* Ir3Pt3V2 (P-6m2), Fe-on-vanadium substitution (Fe_V) (site 2 of 2), sublattice concentration 1/6: PBEsol substitution energy 1.60 eV
* Al6Ir5 (C2/m), Sn-on-Al substitution (SnAl) (12-fold site), sublattice concentration 1/18: MACE-MPA-0 (machine-learned potential) substitution energy 1.87 eV
* alpha-cristobalite germania, Ir-on-Ge substitution (IrGe), sublattice concentration 1/8: TPSS (remark: doubtful: it includes the strain energy of another functional's geometry) substitution energy 5.24 eV
* Hg3Se2Te (Pmm2), As substituting for Te, 1 in 4: PET-OMat-S+D3(BJ) (machine-learned potential) substitution energy 0.88 eV
* CuGe2Mg3Sc3 (P31m), Ga-on-Ge substitution (GaGe), sublattice concentration 1/6: MACE-MPA-0 (machine-learned potential) substitution energy 0.55 eV
* chalcopyrite zinc germanium arsenide, Na-on-Zn substitution (NaZn), sublattice concentration 1/8: PET-OMat-S (machine-learned potential) substitution energy 1.14 eV
* Ga4Pd6Y (P-6m2), Hg-on-Ga substitution (HgGa) (9-fold site), sublattice concentration 1/12: r2SCAN substitution energy 1.96 eV
* Ca2Ga3InZn4 (P-4m2), Mg-on-In substitution (MgIn), sublattice concentration 1/4: vdW-DF2 (remark: doubtful: it includes the strain energy of another functional's geometry) substitution energy -0.58 eV
* Mg2Cd2S3Se (P3m1), Cl substituting for S (site 2 of 3), 1 in 12: PET-OMat-S (machine-learned potential) substitution energy 0.18 eV
* Pt3S8Ti (P-3m1), Sb-on-Pt substitution (SbPt) (site 1 of 2), sublattice concentration 1/12: PET-OMat-S+D3(BJ) (machine-learned potential) substitution energy 0.84 eV
* CsCl-type AlPd, Fe-on-Pd substitution (FePd), sublattice concentration 1/16: r²SCAN+rVV10 (remark: doubtful) substitution energy 1.34 eV
* NaCuCdS2 (P3m1), Ag substituting for Cd, 1 in 9: r²SCAN+SOC (remark: doubtful) substitution energy 0.79 eV
* ZrNi2In5 (C2/m), Co substituting for Ni, 1 in 8: LDA (remark: doubtful: it includes the strain energy of another functional's geometry) substitution energy 0.48 eV
* Hf2NbMo3 (R-3m), Ta substituting for Hf, 1 in 8: TM (remark: doubtful: it includes the strain energy of another functional's geometry) substitution energy 0.38 eV
* N4TaTi2Zr (P2/m), O-on-N substitution (ON) (next to 2 Ta, 3 Ti and 1 Zr), sublattice concentration 1/16: PBEsol substitution energy -1.40 eV
* K3Po2Se2Ta (Fmm2), Hf-on-Ta substitution (HfTa), sublattice concentration 1/4: vdW-DF-cx (remark: doubtful: it includes the strain energy of another functional's geometry) substitution energy -0.74 eV
* Mo3Ta5 (Pmm2), W-on-Mo substitution (WMo) (next to 2 Mo and 6 Ta), sublattice concentration 1/12: PET-OMAD-S (machine-learned potential) substitution energy 0.16 eV
* Ca3Cu2 (P4/mbm), Na-on-Ca substitution (NaCa) (6-fold site), sublattice concentration 1/18: rev-vdW-DF2 (remark: doubtful: it includes the strain energy of another functional's geometry) substitution energy 0.68 eV
* AuLa5Ru2 (Fmmm), Co-on-Ru substitution (CoRu), sublattice concentration 1/8: r²SCAN+rVV10 substitution energy 0.97 eV
* Ir2Mg3Y3Zn (P31m), Ta-on-Y substitution (TaY), sublattice concentration 1/9: BEEF-vdW substitution energy 1.77 eV
* In3Mg2S8Ti (R-3m), Al-on-Mg substitution (AlMg), sublattice concentration 1/4: PBEsol substitution energy 1.05 eV
* calcium tellurate (P2/c), Mg-on-Ca substitution (MgCa), sublattice concentration 1/8: r2SCAN substitution energy 1.47 eV
* InSb (P3m1), Te substituting for Sb, 1 in 18: HSE06 (remark: doubtful) substitution energy 0.37 eV
* HfTe5 (Cmcm), Sn substituting for Hf, 1 in 6: rev-vdW-DF2 (remark: doubtful) substitution energy 3.25 eV